Relaxed structures from a DFT study of Ga on As's site at the As core of the Lomer edge dislocation in GaAs (F-43m)

They can include metastable forms and reference structures, such as a clean host or a free molecule. Learned potentials proposed many of the starting structures, and made any amorphous part.

The defect in the dipole's cell (As279Ga281, charge -2), relaxed in r2SCAN:
560
Lattice="19.9079 -20.1493 -2.0116 19.9108 20.1493 1.9971 0 0 16.0337" pbc="T T T"
Ga 19.947 -18 -0.007
As 22.045 -16.561 -0.008
As 18.078 -16.499 -0.007
Ga 24.437 -12.281 -0.009
Ga 20.447 -12.243 -0.007
Ga 16.547 -12.142 -0.006
Ga 12.631 -11.98 -0.005
As 26.514 -10.885 -0.009
As 18.534 -10.751 -0.006
As 22.459 -10.807 -0.009
As 10.615 -10.672 -0.004
As 14.639 -10.677 -0.005
Ga 8.629 -6.673 -0.004
Ga 12.597 -6.674 -0.005
Ga 16.5 -6.562 -0.005
Ga 20.374 -6.472 -0.008
Ga 24.394 -6.46 -0.01
Ga 28.494 -6.378 -0.021
Ga 32.576 -6.371 -0.019
As 10.613 -5.362 -0.004
As 6.723 -5.223 -0.004
As 14.503 -5.223 -0.004
As 18.357 -5.036 -0.006
As 22.323 -5.026 -0.007
As 26.367 -4.974 -0.005
As 34.705 -5.01 -0.01
As 30.513 -4.87 0.015
Ga 9.396 -1.237 -0.004
Ga 11.831 -1.238 -0.004
Ga 5.547 -0.819 -0.001
Ga 15.677 -0.82 -0.006
Ga 1.53 -0.736 0.002
Ga 19.694 -0.74 -0.007
Ga 23.734 -0.695 -0.007
Ga 37.295 -0.695 0.008
Ga 27.831 -0.625 0.009
Ga 33.229 -0.668 0.066
As 19.548 -19.4 1.995
Ga 18.298 -15.089 1.996
Ga 22.259 -15.139 1.996
As 20.334 -13.664 1.997
As 24.348 -13.735 1.995
As 16.476 -13.517 1.998
Ga 18.535 -9.358 1.998
Ga 22.465 -9.36 1.996
Ga 26.513 -9.389 1.994
Ga 10.614 -9.331 2
Ga 14.628 -9.332 1.999
As 8.604 -8.015 2.001
As 12.624 -8.015 2
As 16.579 -7.931 1.999
As 20.475 -7.897 1.997
As 24.472 -7.925 1.995
As 28.515 -7.876 1.994
Ga 10.614 -4.029 2
Ga 6.842 -3.86 2
Ga 14.386 -3.862 2
Ga 18.159 -3.622 1.997
Ga 22.127 -3.591 1.996
Ga 26.223 -3.498 1.994
Ga 34.721 -3.508 1.992
Ga 30.654 -3.281 1.994
As 8.791 -2.512 2
As 12.438 -2.513 2
As 5.12 -2.212 2.002
As 16.108 -2.212 1.998
As 20.044 -2.146 1.997
As 24.047 -2.116 1.996
As 36.971 -2.132 1.991
As 28.211 -2.037 1.994
Ga 32.811 -2.04 1.992
Ga 8.181 1.911 2.002
Ga 13.047 1.911 1.999
Ga 4.052 2.101 2.004
Ga 17.179 2.099 1.997
Ga 21.194 2.147 1.997
Ga 25.133 2.206 1.996
Ga 35.934 2.203 1.991
Ga 28.802 2.682 1.994
Ga 32.257 2.658 1.992
As 10.616 3.105 2.001
As 6.241 3.469 2.002
As 14.992 3.465 1.999
As 19.098 3.584 1.998
As 23.07 3.638 1.997
As 26.775 3.933 1.994
As 34.28 3.927 1.993
As 30.536 4.279 1.993
Ga 8.604 7.719 2.001
Ga 12.633 7.719 2
Ga 16.707 7.864 1.998
Ga 20.7 7.898 1.997
Ga 24.594 8.008 1.995
Ga 28.509 8.172 1.994
As 10.618 9.24 2.001
As 14.63 9.26 2
As 18.688 9.331 1.998
As 22.608 9.396 1.995
As 26.501 9.473 1.995
Ga 24.637 13.589 1.994
Ga 16.752 13.663 1.982
Ga 20.759 13.679 1.997
As 18.81 15.12 2.002
As 22.779 15.113 1.997
Ga 33.224 -0.669 3.919
Ga 19.944 -18.002 3.996
As 22.043 -16.562 4
As 18.082 -16.493 4.007
Ga 24.437 -12.282 3.999
Ga 20.446 -12.244 4.001
Ga 16.547 -12.142 4.002
Ga 12.631 -11.978 4.003
As 26.514 -10.885 3.998
As 18.534 -10.751 4.002
As 22.459 -10.807 4
As 10.615 -10.671 4.005
As 14.639 -10.676 4.003
Ga 8.629 -6.673 4.005
Ga 12.597 -6.673 4.003
Ga 16.5 -6.561 4.003
Ga 20.374 -6.472 4.001
Ga 24.394 -6.46 3.999
Ga 28.494 -6.378 4.008
Ga 32.576 -6.372 4.004
As 10.613 -5.362 4.004
As 6.723 -5.222 4.004
As 14.503 -5.223 4.004
As 18.357 -5.035 4.001
As 22.323 -5.025 3.999
As 26.367 -4.973 3.993
As 34.704 -5.01 3.994
As 30.513 -4.87 3.972
Ga 9.396 -1.237 4.005
Ga 11.831 -1.238 4.005
Ga 5.547 -0.82 4.006
Ga 15.677 -0.82 4.003
Ga 1.53 -0.737 4.005
Ga 19.693 -0.74 4.002
Ga 23.735 -0.694 3.998
Ga 37.295 -0.694 3.974
Ga 27.831 -0.625 3.98
As 7.748 0.53 4.006
As 13.479 0.529 4.003
As 3.675 0.698 4.008
As 17.553 0.695 4.002
As 21.586 0.747 4.001
As 25.626 0.822 4
As 35.427 0.847 4.006
As 31.78 1.347 4.02
As 29.295 1.35 4
Ga 10.618 4.634 4.005
Ga 6.405 4.912 4.006
Ga 14.83 4.91 4.003
Ga 18.883 5.008 4.002
Ga 22.852 5.053 4.001
Ga 26.681 5.305 3.998
Ga 34.372 5.299 3.993
Ga 30.527 5.576 3.996
As 8.583 6.213 4.005
As 12.651 6.211 4.004
As 16.795 6.409 4.003
As 20.814 6.475 4.001
As 24.666 6.631 3.999
As 28.517 6.84 3.998
As 32.537 6.838 3.997
Ga 10.623 10.753 4.005
Ga 14.636 10.759 4.004
Ga 18.679 10.781 4.002
Ga 22.604 10.792 4
Ga 26.51 10.819 3.998
As 16.676 12.214 4.003
As 20.664 12.25 4.001
As 24.559 12.219 3.999
As 12.63 12.272 4.004
Ga 22.978 16.529 4
Ga 18.994 16.573 4.002
As 21.096 18.004 4
As 19.54 -19.402 6.002
Ga 18.297 -15.088 6.009
Ga 22.257 -15.14 6.005
As 20.334 -13.663 6.007
As 24.347 -13.737 6.003
As 16.478 -13.512 6.009
Ga 18.534 -9.357 6.006
Ga 22.463 -9.36 6.004
Ga 26.506 -9.398 6.007
Ga 10.613 -9.329 6.008
Ga 14.628 -9.33 6.006
As 8.603 -8.014 6.009
As 12.624 -8.014 6.008
As 16.58 -7.93 6.007
As 20.475 -7.897 6.005
As 24.471 -7.926 6.003
As 28.509 -7.89 6.005
Ga 10.613 -4.029 6.008
Ga 6.838 -3.86 6.008
Ga 14.387 -3.862 6.009
Ga 18.164 -3.622 6.005
Ga 22.141 -3.592 6.003
Ga 26.244 -3.515 5.996
Ga 34.792 -3.532 5.982
Ga 30.573 -3.388 5.984
As 8.788 -2.512 6.008
As 12.438 -2.513 6.009
As 5.112 -2.213 6.01
As 16.111 -2.213 6.006
As 20.053 -2.147 6.005
As 24.068 -2.117 6.002
As 36.968 -2.118 5.987
As 28.243 -2.025 5.993
As 32.819 -2.007 6.007
Ga 8.18 1.91 6.01
Ga 13.047 1.911 6.007
Ga 4.05 2.1 6.012
Ga 17.18 2.099 6.006
Ga 21.194 2.146 6.005
Ga 25.133 2.205 6.002
Ga 35.941 2.215 5.985
Ga 28.797 2.683 5.997
Ga 32.255 2.7 5.991
As 10.616 3.105 6.009
As 6.24 3.468 6.01
As 14.992 3.465 6.007
As 19.098 3.583 6.006
As 23.07 3.638 6.005
As 26.771 3.935 6.004
As 34.288 3.939 6.005
As 30.519 4.295 6.012
Ga 8.604 7.719 6.01
Ga 12.633 7.719 6.009
Ga 16.707 7.864 6.007
Ga 20.701 7.898 6.005
Ga 24.594 8.008 6.003
Ga 28.509 8.172 6.002
As 10.618 9.24 6.008
As 14.63 9.261 6.007
As 18.688 9.331 6.007
As 22.607 9.396 6.004
As 26.501 9.473 6.003
Ga 24.636 13.59 6.002
Ga 16.751 13.663 6.025
Ga 20.759 13.679 6.005
As 18.81 15.12 6.001
As 22.779 15.113 6.003
Ga 19.938 -18.007 8.009
As 22.037 -16.565 8.008
As 18.068 -16.507 8.009
Ga 24.434 -12.285 8.009
Ga 20.448 -12.241 8.009
Ga 16.547 -12.136 8.011
Ga 12.631 -11.972 8.012
As 26.511 -10.891 8.009
As 22.46 -10.806 8.008
As 10.613 -10.668 8.013
As 14.639 -10.672 8.012
As 18.535 -10.748 8.011
Ga 8.628 -6.673 8.013
Ga 12.597 -6.673 8.012
Ga 16.5 -6.561 8.012
Ga 20.375 -6.472 8.009
Ga 24.392 -6.464 8.006
Ga 28.48 -6.387 8.005
Ga 32.581 -6.39 8.005
As 10.612 -5.362 8.013
As 6.722 -5.222 8.013
As 14.504 -5.223 8.013
As 18.358 -5.035 8.01
As 22.326 -5.025 8.008
As 26.368 -4.974 8.004
As 34.687 -4.983 8.001
As 30.527 -4.868 8.003
Ga 9.394 -1.237 8.013
Ga 11.83 -1.238 8.013
Ga 5.542 -0.821 8.014
Ga 15.679 -0.821 8.011
Ga 1.522 -0.742 8.013
Ga 19.698 -0.742 8.009
Ga 23.741 -0.699 8.006
Ga 37.298 -0.705 7.993
Ga 27.839 -0.629 7.996
Ga 33.217 -0.643 8.004
As 7.744 0.528 8.014
As 13.48 0.528 8.011
As 3.668 0.695 8.015
As 17.556 0.694 8.009
As 21.592 0.745 8.008
As 25.633 0.818 8.006
As 35.419 0.827 7.995
As 29.29 1.348 8.005
As 31.779 1.35 8
Ga 10.617 4.632 8.013
Ga 6.403 4.91 8.015
Ga 14.83 4.908 8.011
Ga 18.884 5.006 8.01
Ga 22.852 5.051 8.009
Ga 26.681 5.306 8.007
Ga 34.373 5.308 8.004
Ga 30.522 5.588 8.012
As 8.582 6.21 8.013
As 12.651 6.209 8.012
As 16.795 6.407 8.011
As 20.815 6.474 8.01
As 24.665 6.632 8.008
As 28.511 6.847 8.011
As 32.536 6.843 8.008
Ga 10.62 10.743 8.017
Ga 14.638 10.749 8.015
Ga 18.687 10.77 8.018
Ga 22.605 10.792 8.008
Ga 26.509 10.821 8.006
As 16.684 12.196 8.022
As 20.665 12.249 8.009
As 24.558 12.22 8.006
As 12.629 12.26 8.012
Ga 22.967 16.528 8.007
Ga 18.986 16.556 8.003
As 21.079 18.002 8.006
As 19.54 -19.402 10.017
Ga 18.297 -15.088 10.01
Ga 22.255 -15.142 10.013
As 20.333 -13.664 10.01
As 24.345 -13.74 10.011
As 16.477 -13.513 10.013
Ga 18.535 -9.357 10.016
Ga 22.463 -9.361 10.013
Ga 26.507 -9.397 10.011
Ga 10.613 -9.328 10.018
Ga 14.628 -9.33 10.017
As 8.603 -8.014 10.018
As 12.623 -8.014 10.017
As 16.58 -7.93 10.016
As 20.475 -7.896 10.014
As 24.472 -7.926 10.012
As 28.514 -7.884 10.011
Ga 10.612 -4.029 10.017
Ga 6.838 -3.86 10.017
Ga 14.387 -3.861 10.017
Ga 18.165 -3.623 10.014
Ga 22.142 -3.594 10.013
Ga 26.24 -3.52 10.011
Ga 34.812 -3.533 10.009
Ga 30.541 -3.38 10.01
As 8.788 -2.512 10.017
As 12.438 -2.513 10.017
As 5.111 -2.214 10.019
As 16.112 -2.213 10.015
As 20.054 -2.147 10.014
As 24.069 -2.117 10.013
As 36.974 -2.117 10.007
As 28.237 -2.023 10.011
As 32.818 -2.026 10.009
Ga 8.177 1.908 10.018
Ga 13.048 1.909 10.015
Ga 4.045 2.097 10.02
Ga 17.181 2.097 10.014
Ga 21.197 2.144 10.013
Ga 25.138 2.201 10.012
Ga 35.917 2.197 10.007
Ga 28.798 2.679 10.011
Ga 32.26 2.679 10.009
As 10.614 3.103 10.017
As 6.236 3.466 10.018
As 14.993 3.463 10.015
As 19.1 3.581 10.014
As 23.074 3.634 10.013
As 26.774 3.933 10.011
As 34.283 3.936 10.009
As 30.528 4.282 10.01
Ga 8.602 7.714 10.019
Ga 12.633 7.712 10.018
Ga 16.709 7.859 10.016
Ga 20.704 7.894 10.016
Ga 24.593 8.009 10.012
Ga 28.504 8.182 10.011
As 10.617 9.233 10.018
As 14.63 9.254 10.017
As 18.691 9.324 10.02
As 22.607 9.397 10.012
As 26.496 9.48 10.012
Ga 24.635 13.59 10.011
Ga 16.752 13.674 10.015
Ga 20.76 13.676 10.013
As 18.811 15.122 10.012
As 22.777 15.113 10.012
Ga 19.944 -18.003 12.023
As 22.042 -16.563 12.017
As 18.082 -16.493 12.012
Ga 24.434 -12.285 12.014
Ga 20.445 -12.245 12.017
Ga 16.546 -12.142 12.02
Ga 12.631 -11.978 12.021
As 26.511 -10.891 12.013
As 18.533 -10.751 12.019
As 22.458 -10.808 12.016
As 10.615 -10.671 12.021
As 14.639 -10.676 12.02
Ga 8.628 -6.672 12.022
Ga 12.597 -6.672 12.021
Ga 16.5 -6.561 12.021
Ga 20.375 -6.472 12.018
Ga 24.392 -6.464 12.017
Ga 28.48 -6.386 12.016
Ga 32.581 -6.39 12.014
As 10.612 -5.361 12.022
As 6.722 -5.222 12.022
As 14.504 -5.223 12.021
As 18.358 -5.035 12.019
As 22.326 -5.025 12.018
As 26.368 -4.974 12.019
As 34.687 -4.983 12.017
As 30.527 -4.868 12.017
Ga 9.394 -1.237 12.021
Ga 11.83 -1.238 12.021
Ga 5.542 -0.821 12.024
Ga 15.679 -0.821 12.019
Ga 1.522 -0.742 12.027
Ga 19.698 -0.742 12.019
Ga 23.741 -0.699 12.019
Ga 37.298 -0.705 12.022
Ga 27.839 -0.629 12.026
Ga 33.217 -0.643 12.014
As 7.744 0.528 12.023
As 13.48 0.528 12.02
As 3.668 0.696 12.025
As 17.556 0.694 12.018
As 21.592 0.745 12.018
As 25.633 0.818 12.019
As 35.419 0.827 12.018
As 29.291 1.347 12.016
As 31.779 1.35 12.019
Ga 10.616 4.629 12.021
Ga 6.402 4.908 12.023
Ga 14.83 4.905 12.02
Ga 18.885 5.004 12.018
Ga 22.855 5.048 12.017
Ga 26.681 5.306 12.015
Ga 34.373 5.307 12.013
Ga 30.522 5.588 12.008
As 8.581 6.207 12.022
As 12.651 6.205 12.021
As 16.796 6.404 12.019
As 20.818 6.468 12.017
As 24.665 6.631 12.015
As 28.511 6.847 12.011
As 32.536 6.843 12.011
Ga 10.619 10.74 12.021
Ga 14.639 10.747 12.02
Ga 18.683 10.777 12.019
Ga 22.605 10.791 12.017
Ga 26.508 10.821 12.018
As 16.675 12.212 12.02
As 20.664 12.25 12.018
As 24.557 12.221 12.017
As 12.63 12.261 12.021
Ga 22.967 16.527 12.017
Ga 18.991 16.553 12.019
As 21.079 18.002 12.017
As 19.547 -19.4 14.024
Ga 18.297 -15.089 14.023
Ga 22.259 -15.139 14.021
As 20.334 -13.664 14.021
As 24.348 -13.736 14.02
As 16.476 -13.517 14.024
Ga 18.534 -9.358 14.023
Ga 22.463 -9.362 14.02
Ga 26.506 -9.399 14.016
Ga 10.614 -9.331 14.026
Ga 14.628 -9.332 14.024
As 8.604 -8.015 14.026
As 12.624 -8.015 14.025
As 16.579 -7.931 14.024
As 20.474 -7.897 14.022
As 24.47 -7.927 14.021
As 28.509 -7.89 14.016
Ga 10.613 -4.029 14.026
Ga 6.838 -3.86 14.026
Ga 14.387 -3.861 14.026
Ga 18.164 -3.622 14.023
Ga 22.141 -3.592 14.023
Ga 26.245 -3.515 14.027
Ga 34.792 -3.532 14.035
Ga 30.574 -3.387 14.037
As 8.788 -2.512 14.026
As 12.438 -2.513 14.025
As 5.112 -2.213 14.029
As 16.111 -2.213 14.024
As 20.053 -2.147 14.023
As 24.068 -2.116 14.023
As 36.968 -2.118 14.027
As 28.243 -2.025 14.029
As 32.819 -2.006 14.012
Ga 8.18 1.91 14.027
Ga 13.047 1.91 14.024
Ga 4.05 2.1 14.029
Ga 17.18 2.098 14.022
Ga 21.195 2.146 14.022
Ga 25.133 2.204 14.024
Ga 35.941 2.215 14.028
Ga 28.797 2.683 14.024
Ga 32.255 2.7 14.029
As 10.615 3.103 14.026
As 6.239 3.467 14.027
As 14.992 3.464 14.024
As 19.098 3.582 14.023
As 23.071 3.636 14.022
As 26.772 3.935 14.018
As 34.288 3.939 14.013
As 30.519 4.295 14.009
Ga 8.602 7.714 14.025
Ga 12.633 7.712 14.023
Ga 16.709 7.859 14.022
Ga 20.704 7.893 14.019
Ga 24.595 8.008 14.02
Ga 28.509 8.172 14.02
As 10.617 9.233 14.025
As 14.63 9.254 14.023
As 18.692 9.324 14.018
As 22.608 9.395 14.02
As 26.501 9.473 14.02
Ga 24.635 13.591 14.021
Ga 16.752 13.673 14.025
Ga 20.76 13.676 14.024
As 18.811 15.122 14.025
As 22.776 15.114 14.022
As 7.748 0.53 16.031
As 13.48 0.529 16.029
As 3.675 0.698 16.033
As 17.553 0.695 16.027
As 21.586 0.747 16.026
As 25.626 0.821 16.026
As 35.427 0.848 16.007
As 29.295 1.35 16.021
As 31.78 1.346 15.999
Ga 10.617 4.632 16.03
Ga 6.404 4.911 16.031
Ga 14.83 4.908 16.028
Ga 18.884 5.007 16.027
Ga 22.852 5.052 16.026
Ga 26.682 5.305 16.024
Ga 34.373 5.299 16.026
Ga 30.527 5.576 16.024
As 8.583 6.211 16.031
As 12.651 6.209 16.03
As 16.795 6.408 16.028
As 20.815 6.474 16.026
As 24.666 6.631 16.024
As 28.517 6.84 16.024
As 32.537 6.838 16.021
Ga 10.62 10.743 16.026
Ga 14.638 10.749 16.025
Ga 18.688 10.769 16.02
Ga 22.606 10.791 16.025
Ga 26.511 10.819 16.024
As 16.684 12.196 16.017
As 20.665 12.248 16.027
As 24.56 12.219 16.024
As 12.629 12.26 16.03
Ga 22.967 16.528 16.028
Ga 18.986 16.556 16.034
As 21.079 18.003 16.029
